Simulation summary

At the r2SCAN on HSE06 geometries level, a defect pair of Na replacing Mg and a vacant O site in rock-salt magnesium oxide (charge 0, spin 1/2, about C4v symmetry, nucleus: Mg with 5 O at 2.02 to 2.10 Å, 3.13 Å from the atom with the most spin, mean of 4 alike) shows an e²qQ/h for ²⁵Mg of 5.86 MHz and a spin density integrated over the atom's Voronoi cell of 0.121 electrons.